According to HSE06, a vacancy–hydrogen defect pair (v_In–Hᵢ) in InGaZnO₄ (IGZO) (P2/m, No. 10) (ordered cation arrangement, at the In site with 6 O nearest neighbours, mean distance 2.19 Å, net magnetization 1 μB in charge state +1 and 0 μB in charge state 0) (remark: one charge is never the lowest (negative U)) has a (+/0) CTL above the VBM of 1.45 eV and a (+/0) CTL below the CBM of 1.57 eV.
At the PBE0-D3(BJ) on r²SCAN+rVV10 geometries level, the reaction Ga-O + H2 → Ga-H + H-O of one molecule with one Ga-O bond in amorphous Ga2O3 (at one 1.79 Å bond picked for a low transition state, with the attacked Ga bonded to 4 O, and the leaving O to 2 Ga at an angle of 103° to the bond) (remark: barely checked against measurements; a learned potential made the glass; other bonds change too; probably about 0.2 eV too low, to judge by coupled cluster on molecules; the search is unsure in glasses with a metal; reducing the cations instead may be far more favourable; includes a lasting rearrangement of the glass) shows a relative TS energy ΔETS (w.r.t. the gas-phase reactant and guest-free glass) of 0.40 eV.
At the LAK on r²SCAN geometries level, an O atom (bonded to 3 Ga; 3.06 Å from the defect) at an O vacancy holding one H (charge -1; as H on metal; the missing O was bonded to 1 In and 3 Ga; nearest metals Ga at 1.8 Å, Ga at 2.0 Å, In at 2.5 Å, Ga at 2.5 Å and Ga at 3.1 Å) in amorphous 1:4:1 indium-gallium-zinc oxide (remark: such values missed their lab check; a learned potential made the glass; metals trap two of the electrons, and in HSE06 such forms are almost never as stable as charge +1) shows a ¹⁷O quadrupolar coupling constant C_Q of 4.15 MHz.
At the HSE06 level, an aluminum–vacancy defect pair (Al_Zr–v_O) in monoclinic zirconia (P2₁/c, No. 14) (charge 0, spin 1/2, on the O site with 3 Zr at a mean 2.09 Å, about C1 symmetry, nucleus: Zr with 7 O at 2.07 to 2.29 Å, 3.4 Å from the atom with the most spin) shows an atomic spin population (Voronoi partitioning) of 0.008 electrons, a site-projected net spin of s character (PAW sphere) of 0.002 electrons and a Nd↑ − Nd↓ in the atom's PAW sphere of 0.006 electrons.
According to r²SCAN+rVV10, β-Si₃N₄(0001), bare and rearranged, with 5.3 groups of 2 N per nm² each exchanged for 3 O (1.50 nm² surface cell) (remark: a rebuilt layer, which a real surface needn't reach; the slab may be too thin) has a LUMO level of the upper half of the slab relative to vacuum of -2.32 eV.
According to rev-vdW-DF2//r²SCAN+rVV10, the reaction I* + H* → HI(g) (recombinative desorption) at neighbouring atoms of two dimers in one row (Ge-I and Ge-H) on otherwise unpassivated Ge(001)-(2×1) (2.56 nm² surface cell) (remark: r2SCAN+rVV10 missed its lab check on barriers; no saddle was found) has an Ea of 1.76 eV.
According to transition-state theory with Eckart tunneling on ωB97M-V//ωB97X-D3(BJ), the gas-phase oxidative addition of CH₄ to Ir(CH₂CHCH₂)(CO)₂ to form IrH(CH₂CHCH₂)(CH₃)(CO)₂ (remark: this method missed its lab check on rates; may be far slower at low pressure) has a log10 of the reaction efficiency k/k_coll at 100 °C in the high-pressure limit of -21.9, a log10 of the reaction efficiency k/k_coll at 200 °C in the high-pressure limit of -18.1, a log10 of the reaction efficiency k/k_coll at 300 °C in the high-pressure limit of -15.6 and a log10 of the reaction efficiency k/k_coll at 400 °C in the high-pressure limit of -13.8.
At the CCSD(T) with a fixed core hole on r²SCAN+rVV10 geometries level, a Si atom (bonded to 4 Cl) of gaseous silicon tetrachloride (SiCl4) (isolated molecule) shows a ΔBE(Si 2p3/2) vs. gas-phase SiH₄ (reference Si bonded to 4 H) of 2.99 eV.
At the PBEsol level, GeTe (germanium telluride) (R3m, No. 160) (polar rhombohedral structure, uniaxial tension along [101̄1̄], other stresses relaxed) shows a σ_true at 15% tensile strain of 3.34 GPa.
According to PBEsol on HSE06 geometries, Zr on C's site in C (Fd-3m) (charge -1, spin 1/2, about D2d symmetry, nucleus: C with 4 C at 1.53 to 1.55 Å, 4.38 Å from the atom with the most spin, mean of 8 alike) has an A_iso(¹³C) of 10.1 MHz, an anisotropic ¹³C HFC A_aniso (A∥ = A_iso + 2A_aniso) of 0.28 MHz and an atomic spin population (Voronoi partitioning) of 0.003 electrons.
According to r2SCAN, dissolved Nb in RuAl (ruthenium aluminide) (Pm3̄m, No. 221) (chemical-potential range limited by precipitation of the pure elements or by vacancies forming spontaneously, without other compounds as competing phases) (remark: this method missed its lab check; this route is in doubt) has an activation energy for Ru-vacancy-mediated diffusion at equilibrium under Ru-rich conditions, referenced to the most stable site of 6.10 eV, an equilibrium activation energy Q for diffusion via Al vacancies in the Ru-rich limit, measured from its lowest-energy site of 6.25 eV, an equilibrium activation energy Q for diffusion via Ru vacancies in the Al-rich limit, measured from its lowest-energy site of 2.45 eV and an activation energy for Al-vacancy-mediated diffusion at equilibrium under Al-rich conditions, referenced to the most stable site of 8.30 eV.
According to r2SCAN, an O atom (bonded to 3 Ga; 3.39 Å from the defect) at interstitial H (charge +1; as a hydroxyl; nearest metals Ga at 2.3 Å, Ga at 2.5 Å, In at 2.8 Å, Ga at 2.8 Å and In at 3.3 Å) in a-InGaO (In:Ga = 1:5) (remark: such values missed their lab check; a learned potential made the glass; includes a lasting rearrangement of the glass) has a ¹⁷O quadrupolar coupling constant C_Q of 4.02 MHz and a quadrupole asymmetry parameter η of 0.67.
According to RPBE, B substituting for Si at the coincidence interface of tetragonal MoSi2(110) with N-terminated wurtzite AlN(000-1) (one solute atom per 0.71 nm², matched at 4:9 surface cells, rotated by 0.1°, AlN strained by -2.8% and -3.1%) (remark: the same calculation in r2SCAN missed its lab check; an idealized interface, with no sites tried inside the AlN; the fracture surfaces are metastable; the conductor would break within itself first; includes a transfer of charge that parted faces wouldn't have) has a solute-induced change in the work of separation per solute atom in the Rice-Wang model, solute on the AlN side after fracture (negative = embrittling) of -4.61 eV.
At the r2SCAN level, interstitial B in alpha-quartz SiO2 (P3221) (net spin 0 μB at charge -1 and 1 μB at charge -2, in a metastable form at charge -2) (remark: this method missed its lab check) shows a (-/2-) CTL above the VBM of 6.57 eV and a (-/2-) CTL below the CBM of 0.04 eV.
At the r²SCAN on HSE06 geometries level, a scandium–titanium defect pair (Sc_Hf–Ti_Hf) in monoclinic hafnium oxide (charge 0, spin 1/2, about C1 symmetry, nucleus: Ti with 7 O at 1.82 to 2.36 Å, part of the defect, 4.23 Å from the atom with the most spin) (remark: not checked against measurements; a lower, rearranged state exists) shows a quadrupole coupling constant eQV_zz/h for titanium-47 of 18.1 MHz.
At the r²SCAN molecular dynamics level, one impact of a neutral 25 eV Ar atom on unsupported monolayer h-BN (θ = 0°, impact parameters 0.71 Å to the topmost B and 0.73 Å to the topmost N, T = 0 K, depth z positive into the slab from the highest host atom, z < 0 above it) (remark: one trajectory, not a mean) shows a distance from the impinging particle to its closest neighbor after 1.2 fs of simulation time of 3.49 angstrom, a distance from the impinging particle to its closest neighbor after 7.1 fs of simulation time of 2.86 angstrom, a distance from the impinging particle to its closest neighbor after 13 fs of simulation time of 2.25 angstrom, a distance from the impinging particle to its closest neighbor after 20.4 fs of simulation time of 1.66 angstrom, a distance from the impinging particle to its closest neighbor after 24.6 fs of simulation time of 1.49 angstrom and a distance from the impinging particle to its closest neighbor after 42.6 fs of simulation time of 2.33 angstrom.
According to RPBE ΔSCF on r²SCAN+rVV10 geometries, an N atom (bonded to H, C and Si) of intact adsorbed SiH2(NHtBu)2 on clean (111) surface of copper (adsorbed at an areal density of 0.67/nm²) (remark: its lab check passed, but had no case like this) has a N 1s core-level binding energy (CLBE, Fermi-level reference, aligned to one measured peak) of 398.30 eV.
At the r2SCAN level, an O atom (bonded to 2 Ga and 1 Zn; 3.82 Å from the defect) at an O vacancy (charge 0; the missing O was bonded to 3 In and 1 Zn; nearest metals In at 1.9 Å, Zn at 1.9 Å, In at 2.1 Å, In at 3.2 Å and Zn at 3.5 Å) in amorphous 3:2:1 indium-gallium-zinc oxide (remark: not checked against measurements; a learned potential made the glass; it may ionize in a larger cell; with the core hole its sign may differ) shows an O 1s binding energy shift in the initial-state approximation, relative to the O mean in the pristine film of -0.67 eV and a defect-induced initial-state shift in the O 1s binding energy of the same atom of -0.13 eV.
At the r2SCAN level, a Ga atom (bonded to 4 O; 3.91 Å from the defect) at interstitial H (charge -1; as H on metal; nearest metals Ga at 1.6 Å, In at 2.1 Å, In at 2.9 Å, Zn at 3.4 Å and Ga at 3.7 Å) in amorphous 2:1:3 indium-gallium-zinc oxide (remark: not checked against measurements; a learned potential made the glass; usually not the lowest form at this charge; includes a lasting rearrangement of the glass; without the cell's charged background, about 0.2 eV higher per unit of positive charge; with the core hole its sign may differ) shows a Ga 1s binding energy shift in the initial-state approximation, relative to the Ga mean in the pristine film of 0.13 eV and a defect-induced initial-state shift in the Ga 1s binding energy of the same atom of -0.04 eV.
According to r²SCAN-D4//ωB97X-D3(BJ), the gas-phase dissociative ionization e⁻ + InCl2(hfac) → InCl2⁺ + hfac + 2 e⁻ (hfac: hexafluoroacetylacetonato) (remark: not checked against measurements) has a thermochemical threshold at 0 K of 11.92 eV.
According to transition-state theory on r²SCAN+rVV10, a single Mn adatom on Mo(110) with both in-plane lattice constants reduced by 1.5% (remark: not checked against measurements) has a hop frequency per pathway in the easiest direction at 25 °C of 7e+07 s⁻¹, a hop frequency per pathway in the easiest direction at 100 °C of 5.6e+08 s⁻¹, a hop frequency per pathway in the easiest direction at 250 °C of 6e+09 s⁻¹ and a hop frequency per pathway in the easiest direction at 400 °C of 2.2e+10 s⁻¹.
According to r2SCAN, an O atom (bonded to 3 In and 1 Zn; 2.60 Å from the defect) at interstitial H (charge +1; as a hydroxyl; nearest metals Ga at 2.5 Å, Zn at 2.6 Å, In at 3.0 Å, Zn at 3.0 Å and Zn at 3.1 Å) in amorphous 1:3:6 indium-gallium-zinc oxide (remark: such values missed their lab check; a learned potential made the glass) has a ¹⁷O quadrupolar coupling constant C_Q of 3.62 MHz and a quadrupole asymmetry parameter η of 0.56.
At the rev-vdW-DF2 level, the reaction MoBr3* → MoBr2* + Br* on Si-terminated Mo3Si(110) precovered with 17.7 Si per nm² (1.35 nm² cell) (remark: this method puts whole depositions too far uphill; the surface itself rearranges; an adsorbed state may be short-lived; the search may have missed a lower arrangement of the layer) shows a reaction energy with each species adsorbed separately of -0.32 eV.
At the PBEsol level, Y diffusion in fcc Ir (bulk) (remark: the same calculation in r2SCAN missed its lab check) shows an excess energy of Y on a substitutional site over the most favorable Y configuration there of 0.00 eV and a relative stability of the Y_Ir–V_Ir pair (energy above the most stable Y state there) of 1.44 eV.
According to HSE06 on r²SCAN geometries, an O atom (bonded to 1 In and 3 Zn; 3.54 Å from the defect) at interstitial H (charge +1; as a hydroxyl; nearest metals Zn at 2.3 Å, In at 2.5 Å, In at 2.5 Å, In at 2.7 Å and In at 2.8 Å) in a-InZnO (In:Zn = 1:3) (remark: such values missed their lab check; a learned potential made the glass) has a ¹⁷O quadrupolar coupling constant C_Q of -2.19 MHz.
At the DLPNO-CCSD(T)/CBS//B3LYP-D4 plus ωB97M-V/SMD solvation level, the Si(OH)₂(NH₂)₂ + H₂O₂ reaction yielding NH₃ + Si(OH)₂(NH₂)(OOH) in water (in pure water, 1 M undissociated molecules, continuum solvation only) (remark: checked against only a few measurements) shows a free energy of reaction ΔGr (T = 25 °C) of -27.7 kJ/mol.
At the r²SCAN+rVV10 level, one V atom on free-standing monolayer 1H-MoSe2 with a vacancy of one Mo and all its six Se neighbours (remark: this method missed its lab check; the top is a crossing of two electronic states; includes a lasting relaxation of the sheet; the empty opening is metastable) shows an energy at the top of the pass-through barrier, relative to the atom far from the sheet of -5.79 eV, an ETS for penetration vs. bulk V of -0.88 eV and an energy of the penetration transition state referenced to the adatom on the pristine sheet of -3.82 eV.
At the harmonic transition-state theory on rev-vdW-DF2 level, the reaction Mo(cyclo[CCHCHCHCH])(Cp)* → Mo(Cp)* + cyclo[CCHCHCHCH]* on Mo/Si-terminated tetragonal MoSi2(110) (remark: this method missed its lab check on barriers; the saddle has no imaginary mode on a rigid slab) shows a log10(k_rev/s⁻¹) at 300 °C, per site at unit coverages of 8.6.
At the r²SCAN on r²SCAN+rVV10 geometries level, the reaction As-As + H2 → As-H + H-As of one molecule with one As-As bond in As₂Se₃ (amorphous) (at one 2.51 Å bond picked for a low transition state and as typical, with the attacked As bonded to 1 Se and 2 As, and the leaving As to 2 Se and 1 As at angles of 89° and 107° to the bond) (remark: barely checked against measurements; a learned potential made the glass; other bonds change too; probably about 0.2 eV too low, to judge by coupled cluster on molecules) shows a relative TS energy ΔETS (w.r.t. the gas-phase reactant and guest-free glass) of 2.06 eV and a reaction barrier measured from the molecule's most stable state beside the bond of 1.87 eV.
At the HSE06+D3(BJ) level, V_Mo near the a-SiO₂/1L-MoS₂ interface (depth 3.1 Å in the MoS₂ monolayer from interface 1, 6 S neighbours) (remark: one site in one model; includes a wider rearrangement of the stack; the carrier is trapped on other atoms nearby; a broken-symmetry spin state; this method missed its lab check) shows a trap level Et(0/-1) measured from EV of the MoS₂ monolayer of 1.05 eV, an EC − ε(0/-1) for monolayer MoS₂ of 1.07 eV, an ε(0/-1) − E_VBM, a-SiO₂ of 3.75 eV, a depth of the (0/-1) defect level below the conduction band edge of amorphous SiO₂ of 3.72 eV, a trap level Et(-1/-2) measured from EV of the MoS₂ monolayer of 1.33 eV and an EC − ε(-1/-2) for monolayer MoS₂ of 0.79 eV.
According to HISS, scandium at the aluminum position (Sc_Al) in rhombohedral perovskite lanthanum aluminate (overall spin moment 1 μB when the defect charge is +1, 0 μB when it is 0) (remark: such values missed their lab check) has a vertical emission energy for radiative electron capture at charge state +1 of 4.25 eV and a vertical absorption energy for exciting a valence band electron to the defect at charge +1 of 1.91 eV.
According to HSE06 ΔSCF, an O atom (bonded to 2 Si at 1.60 to 1.67 Å with an angle of 140°; 3.3 Å from the defect's centre; 0.4 Å into the amorphous SiO2 from the interface) at a Si dangling bond (backed by three Si, a centre of the Pb family) (charge -1; 0.6 Å into the Si0.75Ge0.25 from the interface) in a stack of SiO₂/Si₀.₇₅Ge₀.₂₅(110) strained to Si (remark: atoms' shifts narrowly missed their lab check; one small model of the interface) has an O 1s XPS peak shift toward higher binding energy from the average position inside the amorphous SiO₂ before the defect is introduced of -1.55 eV.